| Formula | Symmetry | System | Method | Remark | Lowest stable charge state [e] |
|---|---|---|---|---|---|
| Mg3CdTe4 | P-43m | Gd on Mg's site, an ordered alloy | r²SCAN+rVV10 with HSE06 band edges | a further charge may be stable; this method missed its lab check | -1 |